Calculations on a Bi atom occupying a Mo lattice site (BiMo) (site 2 of 2) in δ3-molybdenum mononitride (1 in 16) with PET-OMat-S (machine-learned potential) yield a substitution energy of 6.24 eV.

Calculations on a Pb atom occupying a Ba lattice site (PbBa) in BaCaO6Ti2 in #38 (1 in 4) with r2SCAN+rVV10 yield a substitution energy of 4.39 eV.

With PET-OMat-S (machine-learned potential), we obtain for an Ag atom occupying a Pt lattice site (AgPt) (site 3 of 4) in GePt4Si3 in #6 (1 in 16) a substitution energy of 1.89 eV.

Calculations on an I atom occupying a Te lattice site (ITe) in 1T-platinum ditelluride (1 in 18) with r2SCAN+D3(BJ) yield a substitution energy of 0.46 eV.

Calculations on Mn on a lattice site (MnMo) in Mo (molybdenum) (1 in 32) with r2SCAN (remark: doubtful: it includes the strain energy of another functional's geometry) yield a substitution energy of 0.29 eV.

Calculations on Sn substituting for Al in Sc2LaAlO6 in R3 (1 in 4) with WC (remark: doubtful: it includes the strain energy of another functional's geometry) yield a substitution energy of 4.44 eV.

Calculations on Se substituting for N (next to 3 Si) in Ge3Si3N8 in R3 (1 in 16) with SevenNet-l3i5+D3(BJ) (machine-learned potential) yield a substitution energy of 4.02 eV.

Calculations on O substituting for C in Si2CGe in Pmm2 (1 in 8) with PBEsol+D3 (remark: doubtful: it includes the strain energy of another functional's geometry) yield a substitution energy of -3.46 eV.

With r2SCAN+rVV10, we obtain for V substituting for Ta in TaW2MoN4 in P-3m1 (1 in 4) (remark: doubtful: it includes the strain energy of another functional's geometry) a substitution energy of -0.45 eV.

Calculations on a N atom occupying an O lattice site (NO) in scheelite-type calcium selenate (1 in 16) with r2SCAN yield a substitution energy of 4.62 eV.

With r2SCAN, we obtain for an O atom occupying a C lattice site (OC) (site 2 of 3) in C5Ti8 in #166 (1 in 10) a substitution energy of -3.99 eV.

Calculations on a B atom occupying a C lattice site (BC) (site 2 of 5) in C5Si4Ti in #160 (1 in 20) with PBE yield a substitution energy of 1.92 eV.

Calculations on a Zn atom occupying a Ga lattice site (ZnGa) (site 2 of 4) in Ga4N3P in #156 (1 in 16) with PBEsol yield a substitution energy of 0.03 eV.

With optB88-vdW, we obtain for Nb substituting for Mo in TaMoS4 in P-6m2 (1 in 4) (remark: doubtful: it includes the strain energy of another functional's geometry) a substitution energy of -0.58 eV.

With PBE+D3(BJ), we obtain for a Sn atom occupying a Mg lattice site (SnMg) in akimotoite (magnesium metasilicate) (1 in 14) (remark: doubtful: it includes the strain energy of another functional's geometry) a substitution energy of 6.38 eV.

With revTPSS, we obtain for a P atom occupying an As lattice site (PAs) in AsIn3Sb2 in #164 (1 in 4) (remark: doubtful: it includes the strain energy of another functional's geometry) a substitution energy of 0.15 eV.